Simulation summary

We ran r²SCAN ΔSCF on HSE06 geometries on an O atom (bonded to 1 Si at 1.61 Å and 1 Hf at 1.98 Å with an angle of 155°; 3.2 Å from the defect's centre; 0.9 Å into the amorphous HfO2 from the interface) at a Si dangling bond (backed by three Si) (charge 0; spin moment 1 μB; 0.7 Å into the Si from the interface) in a stack of HfO₂/Si(001) stack (remark: atoms' shifts narrowly missed their lab check; one small model of the interface; the mean of any spin-split line) and found that its oxygen 1s binding energy minus its average over the interior of the amorphous HfO₂ lacking the defect is -0.15 eV.

When a surface O atom (bonded to H and 2 Al, and to Zr of the adsorbate; level with the adsorbate-free surface's top heavy atom) beside the adsorbed product of the step O-H* + O-ZrCl3* → (O)2ZrCl2* + HCl (earlier: ZrCl4 binds at O-H and loses Cl as HCl) on (0001)-oriented α-Al₂O₃ with its surface hydroxylated to 15.3 bridging OH per nm² (adsorbate coverage of 0.73 per nm²) is calculated with HSE06 ΔSCF on r²SCAN+rVV10 geometries (remark: its lab check passed, but had no case like this; the product may have lower forms), the O 1s chemical shift referenced to the substrate's own O 1s line is 2.17 eV.

When an O atom (bonded to C, and to 2 Mo of the surface) of intact adsorbed HCHO on clean Mo(110) surface (adsorbate coverage of 0.89 per nm²) is calculated with PBEsol ΔSCF on r²SCAN+rVV10 geometries (remark: not checked against measurements), the O 1s BE shift (after adding the work function of the surface without adsorbates, reference: O attached to C in HCHO vapor) is -3.44 eV.

We ran PBEsol ΔSCF on r²SCAN geometries on an O atom (bonded to 3 Ti at 2.18 to 2.19 Å and 2 Zr at 2.27 to 2.36 Å; 2.9 Å from the defect's centre; 1.3 Å outside the electrode's outer plane that the polarization points away from) at H on O's site (1.2 Å outside the electrode's outer plane that the polarization points away from) in a stack of TiN(111)/o-Hf₀.₅Zr₀.₅O₂/TiN(111) capacitor with 5.6 excess O atoms/nm² (remark: atoms' shifts narrowly missed their lab check; one small model of the interface; the oxide has a head-to-head domain wall) and found that its defect-induced shift in the O 1s binding energy of the same atom is 0.08 eV, its O 1s ΔBE, initial-state part (with defect minus without, same atom) is 0.11 eV and its final-state term of ΔEB(O 1s) relative to the same atom in the defect-free model is -0.03 eV.

We ran r²SCAN ΔSCF on an O atom (neighbours Zn at 1.92 Å (which has 4 O), Zn at 2.00 Å (4 O), Zn at 2.16 Å (4 O), In at 2.16 Å (5 O); 2.33 Å from the defect) at an O vacancy holding one H (charge +1; as H on metal; the missing O was bonded to 3 In and 1 Zn; nearest metals In at 2.0 Å, Zn at 2.3 Å, In at 2.4 Å, In at 2.5 Å and Zn at 2.8 Å) in amorphous mixed oxide of indium, gallium and zinc in the atomic proportions 2:1:3 (remark: not checked against measurements; a learned potential made the glass; without the cell's charged background, about 0.2 eV higher per unit of positive charge) and found that its EB(O 1s) − ⟨EB(O 1s, defect-free film)⟩ is -0.33 eV.

We ran HSE06 ΔSCF on r²SCAN geometries on an O atom (neighbours Ga at 1.88 Å (which has 4 O), In at 2.13 Å (5 O), In at 2.23 Å (5 O), In at 2.53 Å (6 O); 1.82 Å from the defect) at an O vacancy (charge +2; the missing O was bonded to 1 In and 2 Ga; nearest metals Ga at 2.1 Å, Ga at 2.2 Å, In at 2.3 Å, Ga at 3.2 Å and In at 3.5 Å) in amorphous indium-gallium oxide (2:1 In:Ga) (remark: not checked against measurements; a learned potential made the glass; without the cell's charged background, about 0.2 eV higher per unit of positive charge) and found that its EB(O 1s) − ⟨EB(O 1s, defect-free film)⟩ is 0.42 eV.

When the F–Zr complex (F_O–Zr_La) in A-type La₂O₃ (charge 0, on the O site with 6 La at 2.73 Å, atom: O with 1 Zr at 2.13 Å and 4 La at 2.72 to 2.77 Å, 2.1 Å from the defect) is calculated with HSE06 ΔSCF on r²SCAN geometries (remark: such values missed their lab check), the O 1s core-level shift relative to the same site in the perfect crystal is 0.42 eV and the O 1s core-level shift with respect to the site-averaged pristine bulk value is 0.16 eV.

We ran HSE06 ΔSCF on an O atom (bonded to 2 Si at 1.61 to 1.62 Å with an angle of 129°; 4.8 Å from the defect's centre; 6.1 Å into the amorphous SiO2 from the other interface) at interstitial H (charge -1; 5.2 Å into the amorphous SiO2 from the interface) in a stack of amorphous SiO₂ with a monoclinic HfO₂(001) overlayer (remark: atoms' shifts narrowly missed their lab check; one small model of the interface) and found that its defect-induced shift in the O 1s binding energy of the same atom is -0.54 eV.

We ran r²SCAN ΔSCF on HSE06 geometries on an O atom (bonded to 1 Si at 1.58 Å and 1 Hf at 2.06 Å with an angle of 98°; 5.4 Å from the defect's centre; 0.6 Å into the amorphous SiO2 from the interface) at an O vacancy with added H (charge -1; 0.3 Å into the amorphous SiO2 from the interface) in a stack of layer of (100)-oriented o-Hf₀.₅Zr₀.₅O₂ with an amorphous SiO₂ underlayer (remark: atoms' shifts narrowly missed their lab check; one small model of the interface; the alloy is an ordered stand-in; atoms move off their sites; includes this model's interface dipole) and found that its O 1s XPS shift relative to the mean line of pristine orthorhombic Hf₀.₅Zr₀.₅O₂ is -0.31 eV.

We ran LAK ΔSCF on r²SCAN geometries on an O atom (neighbours Zn at 2.04 Å (which has 4 O), In at 2.07 Å (5 O), In at 2.16 Å (6 O), In at 2.52 Å (6 O); 2.38 Å from the defect) at an O vacancy (charge +2; the missing O was bonded to 4 In; nearest metals In at 2.4 Å, In at 2.4 Å, In at 2.5 Å, In at 2.6 Å and Zn at 3.7 Å) in amorphous indium-zinc oxide (5:1 In:Zn) (remark: not checked against measurements; a learned potential made the glass; without the cell's charged background, about 0.2 eV higher per unit of positive charge) and found that its EB(O 1s) − ⟨EB(O 1s, defect-free film)⟩ is 0.04 eV.

We ran r²SCAN ΔSCF on r²SCAN+rVV10 geometries on an O atom (in C10H10LaO3; bonded to 2 O) of the adsorbed product of the step O-La(C5H5)2* + O3 → O-La(C5H5)(C5H5O3)* (earlier: LaCp3 binds at O-H and loses Cp as CpH) on hydroxylated α-cristobalite SiO₂(101) (single silanols, 4.9 OH/nm²) (adsorbate coverage of 0.61 per nm²) (remark: not checked against measurements; the product may have lower forms; less sure, as electrons probably drifted into a level that the hole pulls down) and found that its core-level O 1s binding-energy shift relative to O bonded to 2 O in gaseous O₃ is -7.90 eV and its final-state effect on the O 1s binding-energy shift with respect to O bonded to 2 O in gaseous O₃ is -2.59 eV.

We ran HSE06 ΔSCF on an O atom (bonded to 1 H at 0.97 Å and 2 Ga at 1.83 to 1.99 Å; bonded to the added H; 3.1 Å into the amorphous InGa3Zn2O8 from the interface) at Sn on Ga's site with added H (charge +2; 2.3 Å into the amorphous InGa3Zn2O8 from the interface) in a stack of a-HfO₂ on a-InGa₃Zn₂O₈ (remark: atoms' shifts narrowly missed their lab check; one small model of the interface; includes a wider rearrangement of the stack; atoms move off their sites) and found that its oxygen 1s binding energy minus its average over the interior of the amorphous InGa₃Zn₂O₈ lacking the defect is 1.40 eV.

We ran r²SCAN ΔSCF on an O atom (of a hydroxyl; neighbours Ga at 1.87 Å (which has 4 O), In at 2.18 Å (6 O); H at 1.028 Å; 1.03 Å from the defect) at interstitial H (charge +1; as a hydroxyl; nearest metals Ga at 2.3 Å, Zn at 2.5 Å, Ga at 2.7 Å, In at 2.7 Å and Ga at 3.0 Å) in amorphous mixed oxide of indium, gallium and zinc in the atomic proportions 3:2:1 (remark: a learned potential made the glass; without the cell's charged background, about 0.2 eV higher per unit of positive charge) and found that its EB(O 1s) − ⟨EB(O 1s, defect-free film)⟩ is 1.15 eV.

We ran r²SCAN ΔSCF on an O atom (of a hydroxyl; neighbours Zn at 1.95 Å (which has 3 O), Zn at 2.00 Å (4 O), Zn at 2.22 Å (5 O); H at 0.976 Å; 0.98 Å from the defect) at interstitial H (charge -1; as a hydroxyl; nearest metals Zn at 2.4 Å, Ga at 2.4 Å, Zn at 2.5 Å, Zn at 2.6 Å and Ga at 2.6 Å) in amorphous mixed oxide of indium, gallium and zinc in the atomic proportions 1:3:6 (remark: a learned potential made the glass; metals trap two of the electrons, and in HSE06 such forms are almost never as stable as charge +1; includes a lasting rearrangement of the glass; without the cell's charged background, about 0.2 eV higher per unit of positive charge) and found that its EB(O 1s) − ⟨EB(O 1s, defect-free film)⟩ is 0.57 eV.

We ran HSE06 ΔSCF on r²SCAN geometries on an O atom (of a hydroxyl; neighbours Ga at 1.85 Å (which has 4 O), Zn at 2.00 Å (4 O); H at 0.974 Å; 0.97 Å from the defect) at interstitial H (charge +1; as a hydroxyl; nearest metals Ga at 2.4 Å, Zn at 2.5 Å, Ga at 3.2 Å, Ga at 3.3 Å and In at 3.4 Å) in InGaZnO₄ quenched into the amorphous state at 270 K ps⁻¹ (remark: a learned potential made the glass; without the cell's charged background, about 0.2 eV higher per unit of positive charge) and found that its EB(O 1s) − ⟨EB(O 1s, defect-free film)⟩ is 2.12 eV.

We ran PBEsol ΔSCF on r²SCAN geometries on an O atom (bonded to 1 Si at 1.64 Å and 2 W at 2.05 to 2.24 Å; 2.1 Å from the defect's centre; 1.3 Å outside the electrode's outer plane) at a W vacancy (in the electrode's outer plane) in a stack of amorphous SiO2 between W(110) electrodes with 1.8 more O per nm² (remark: atoms' shifts narrowly missed their lab check; one small model of the interface; the stack has a lower, rebuilt form) and found that its defect-induced shift in the O 1s binding energy of the same atom is -0.48 eV, its O 1s ΔBE, initial-state part (with defect minus without, same atom) is -0.59 eV and its final-state term of ΔEB(O 1s) relative to the same atom in the defect-free model is 0.11 eV.

When an O atom (bonded to O and 2 Zr of the surface) of adsorbed atomic O on bare (-111) surface of monoclinic ZrO₂ (adsorbate coverage of 0.75 per nm²) is calculated with r²SCAN ΔSCF on r²SCAN+rVV10 geometries (remark: not checked against measurements; less sure, as electrons probably drifted into a level that the hole pulls down), the XPS chemical shift of O 1s vs. O bonded to 2 H in H₂O(g) is -2.40 eV and the final-state component ΔE_final of the O 1s shift from O bonded to 2 H in H₂O gas is -4.21 eV.

When an O atom (of a hydroxyl; neighbours In at 2.35 Å (which has 7 O), In at 2.43 Å (5 O), In at 2.46 Å (5 O); H at 0.969 Å; 0.97 Å from the defect) at interstitial H (charge -1; as a hydroxyl; nearest metals In at 2.6 Å, In at 2.7 Å, In at 2.8 Å, In at 2.8 Å and In at 2.9 Å) in amorphous In₂O₃ is calculated with LAK ΔSCF on r²SCAN geometries (remark: a learned potential made the glass; metals trap two of the electrons, and in HSE06 such forms are almost never as stable as charge +1; includes a lasting rearrangement of the glass; without the cell's charged background, about 0.2 eV higher per unit of positive charge), the EB(O 1s) − ⟨EB(O 1s, defect-free film)⟩ is 1.19 eV.

When an O atom (bonded to 3 Hf at 2.10 to 2.19 Å; 2.4 Å from the defect's centre; 2.0 Å into the amorphous HfO2 from the interface) at an O vacancy (charge +2; 3.3 Å into the amorphous HfO2 from the interface) in a stack of a-HfO₂ on a-InGaZnO₄ is calculated with r²SCAN ΔSCF on HSE06 geometries (remark: atoms' shifts narrowly missed their lab check; one small model of the interface), the defect-induced shift in the O 1s binding energy of the same atom is 0.58 eV.

We ran LAK ΔSCF on r²SCAN geometries on an O atom (neighbours Ga at 1.84 Å (which has 4 O), Ga at 1.89 Å (4 O), Ga at 1.92 Å (4 O); 2.33 Å from the defect) at an O vacancy (charge +2; the missing O was bonded to 3 Ga; nearest metals Ga at 1.9 Å, Ga at 2.2 Å, Ga at 2.3 Å, Ga at 3.0 Å and Ga at 3.5 Å) in amorphous gallium-zinc oxide (5:1 Ga:Zn) (remark: not checked against measurements; a learned potential made the glass; without the cell's charged background, about 0.2 eV higher per unit of positive charge) and found that its EB(O 1s) − ⟨EB(O 1s, defect-free film)⟩ is 0.85 eV.

We ran r²SCAN ΔSCF on an O atom (neighbours In at 2.08 Å (which has 5 O), In at 2.18 Å (5 O), In at 2.24 Å (6 O), In at 2.53 Å (6 O); 1.98 Å from the defect) at an O vacancy (charge +2; the missing O was bonded to 3 In; nearest metals In at 2.0 Å, In at 2.0 Å, In at 2.2 Å, In at 3.4 Å and In at 3.4 Å) in amorphous In-Zn oxide (In:Zn = 2:1) (remark: not checked against measurements; a learned potential made the glass; without the cell's charged background, about 0.2 eV higher per unit of positive charge) and found that its EB(O 1s) − ⟨EB(O 1s, defect-free film)⟩ is 0.17 eV.

We ran r²SCAN ΔSCF on an O atom (neighbours Ga at 1.89 Å (which has 4 O), Zn at 2.02 Å (4 O), Zn at 2.04 Å (4 O), In at 2.13 Å (5 O); 2.64 Å from the defect) at an O vacancy (charge +2; the missing O was bonded to 2 In and 2 Ga; nearest metals Ga at 2.2 Å, In at 2.4 Å, In at 2.5 Å, Ga at 3.0 Å and Ga at 3.3 Å) in amorphous mixed oxide of indium, gallium and zinc in the atomic proportions 2:3:1 (remark: not checked against measurements; a learned potential made the glass; without the cell's charged background, about 0.2 eV higher per unit of positive charge) and found that its EB(O 1s) − ⟨EB(O 1s, defect-free film)⟩ is 1.07 eV.

We ran HSE06 ΔSCF on r²SCAN geometries on an O atom (neighbours In at 2.04 Å (which has 4 O), In at 2.07 Å (5 O), In at 2.15 Å (5 O); 2.82 Å from the defect) at interstitial H (charge -1; as H on metal; nearest metals Zn at 1.7 Å, In at 1.8 Å, Ga at 2.8 Å, In at 3.3 Å and In at 3.4 Å) in amorphous In-Ga-Zn oxide (In:Ga:Zn = 4:1:1) (remark: not checked against measurements; a learned potential made the glass; usually not the lowest form at this charge; without the cell's charged background, about 0.2 eV higher per unit of positive charge) and found that its EB(O 1s) − ⟨EB(O 1s, defect-free film)⟩ is -0.09 eV.

We ran HSE06 ΔSCF on r²SCAN geometries on an O atom (neighbours Zn at 1.97 Å (which has 4 O), Zn at 1.99 Å (4 O), Zn at 2.09 Å (4 O), In at 2.16 Å (5 O)) in amorphous In-Zn oxide (In:Zn = 1:2) (defect-free, quenched sample 4) (remark: not checked against measurements; a learned potential made the glass) and found that its EB(O 1s) − ⟨EB(O 1s, defect-free film)⟩ is 0.15 eV.